{"compound": "TaSi2", "space_group": "P6222", "system": "Cl trapped at a vacancy of Si", "method": "RPBE on rescaled r²SCAN geometries", "remark": "not checked against measurements", "base-10 logarithm of the number of vacancies per host atom needed to bind half of the chlorine atoms at 100 °C": -72.2, "base-10 logarithm of the number of vacancies per host atom needed to bind half of the chlorine atoms at 400 °C": -40.0, "base-10 logarithm of the number of vacancies per host atom needed to bind half of the chlorine atoms at 800 °C": -25.1}
{"compound": "clean monoclinic ZrO2(-111) surface", "system": "surface O atom (bonded to 3 Zr, and to Si of the adsorbate; 0.6 Å below the adsorbate-free surface's top heavy atom) beside intact adsorbed SiH3(NiPr2), surface concentration Γ = 0.75 nm⁻²", "method": "r²SCAN on r²SCAN+rVV10 geometries", "O Bader charge (ground state) [e]": -1.52, "final-state partial charge on O from Bader analysis, including the charge of the core hole [e]": -0.93}
{"compound": "ZnO in the flat-layer P6_3/mmc-type hexagonal structure (planarity imposed), 25% of cation sites occupied by Cd", "system": "εxx = εyy = +1% referred to the wurtzite phase's (0001) plane, one SQS realization, Zn36Cd12O48", "method": "HSE06 on r²SCAN+rVV10 geometries", "remark": "this method missed its lab check", "calculated electronic band gap (counting any defect levels) [eV]": 2.30}
{"compound": "clean CoSi2(111) surface with Si–Co–Si trilayer termination", "system": "Cl atom (bonded to W, and to Si of the surface; one of 3 alike) of intact adsorbed WCl5, surface concentration Γ = 0.91 nm⁻²", "method": "RPBE ΔSCF on r²SCAN+rVV10 geometries", "remark": "its lab check passed, but had no case like this; may be in another magnetic state; at best metastable, as a reacted form is lower", "Cl 2p3/2 binding energy (referenced to the Fermi level, calibrated to one measured line) [eV]": 198.79}
{"compound": "Au", "space_group": "No. 225", "system": "Cl interstitial migration", "method": "RPBE + harmonic transition-state theory on rescaled r²SCAN geometries and vibrations", "remark": "not checked against measurements; the small cell strains the interstitial, raising its energy; the small cell strains the saddle, raising its energy; the barrier differs much at the rougher settings that chose the path; most of the impurity would be trapped at vacancies, so a measured diffusivity would be lower", "base-10 logarithm of the diffusivity D (m²/s) at 100 °C": -10.5, "base-10 logarithm of the diffusivity D (m²/s) at 400 °C": -8.5, "base-10 logarithm of the diffusivity D (m²/s) at 800 °C": -7.5, "diffusion activation energy Q (from the slope of the Arrhenius plot at 400 °C) [eV]": 0.34, "log₁₀[D₀/(m² s⁻¹)] at 400 °C": -5.9}
{"compound": "hexagonal BN", "system": "complex formed by a N-on-B antisite defect and O incorporated on the N sublattice, at the measured lattice, charge 0, spin 1/2, about Cs symmetry, nucleus: N with 1 N at 1.39 Å and 2 B at 1.44 to 1.48 Å, 1.39 Å from the atom with the most spin, mean of 2 alike", "method": "DFT-HSE06", "p-orbital spin population in the atom's PAW sphere [electrons]": 0.024}
{"compound": "sinoite (Si2N2O)", "system": "Sc incorporated on the Si sublattice, charge 0, spin 1/2, about C1 symmetry, nucleus: Si with 1 O at 1.62 Å and 3 N at 1.71 to 1.75 Å, 1.75 Å from the atom with the most spin", "method": "DD-PBE0 on HSE06 geometries", "local spin population from Voronoi analysis [electrons]": 0.001}
{"compound": "the reaction IrF6* → IrF5* + F* on Ir(211) precovered with 11.0 F per nm²", "system": "1.09 nm² cell", "method": "harmonic transition-state theory on rev-vdW-DF2", "remark": "this method missed its lab check on clean surfaces' barriers; the barrier may be too high, as the path starts above the reactants' lowest state; the layer rearranges into a higher form than its reference, and a lower one may exist; a lower path, on which other bonds change too, may exist; may be too fast, as any rise to the separated fragments isn't counted", "log10(reaction probability per collision from the gas) at 300 °C, site blocking by the layer ignored": -6.9}
{"compound": "chromium at the coincidence-lattice interface between the (001) faces of Mo and TiN", "system": "0.79 nm² of interface per solute atom, surface cell ratio 8:9, relative rotation 45°, residual TiN strain -0.7% / -0.7%", "method": "DFT-PBEsol", "remark": "the same calculation in r2SCAN missed its lab check; an idealized interface, with no sites tried inside the TiN", "Rice-Wang change in work of separation per solute atom, solute on the Mo fracture surface (negative if embrittling) [eV]": 0.66}
{"compound": "a vacancy of O at the 180° domain wall on (010) in polar orthorhombic (Pca21) HfO2", "system": "with the tetragonal pattern reversed and the polar layers in register, which is locally Pbca, at -2% biaxial strain across the polar axis, charge +2, defect at (0.25, 0.75, 0.25) of the non-polar parent's cell, 3-fold O site, one defect per 52 Å² of wall, wall moving with oxygen crossing the cation plane", "method": "PBEsol on r²SCAN+rVV10 geometries", "remark": "not checked against measurements", "pristine-wall migration barrier for the same area of wall [eV]": 0.724}
{"compound": "alpha-Al2O3", "system": "complex formed by Mg incorporated on the Al sublattice and Zn incorporated on the Al sublattice, charge 0, spin 1, about C1 symmetry, nucleus: O with 3 Al at 1.86 to 1.95 Å and 1 Zn at 2.07 Å, 2.55 Å from the atom with the most spin", "method": "DFT-HSE06", "isotropic part of the ¹⁷O hyperfine tensor [MHz]": -13.2, "anisotropic ¹⁷O hyperfine coupling constant b (A∥ = a + 2b) [MHz]": -11.5, "local spin population from Voronoi analysis [electrons]": 0.166, "net s-electron spin within the atom's projector augmented-wave sphere [electrons]": 0.005, "p-orbital spin population in the atom's PAW sphere [electrons]": 0.147}
{"compound": "thermal ALD of Ru on Ru(10-15) from Ru(chd)(CO)3, then HCOOH", "system": "doses: 10 Pa for 2 s then 100 Pa for 10 s, with 5 s purges, chd: 1,3-cyclohexadiene", "method": "a mean-field microkinetic model on RPBE//rev-vdW-DF2 (worse than guessing on published processes)", "remark": "this model missed its lab check; every site acts as a step edge in the model; the precursor already loosens a ligand as it lands; the model has no sink for the precursor's carbon, so any that stays limits growth; the window has gaps", "ALD window lower temperature limit, 50–400 °C scan [°C]": 125}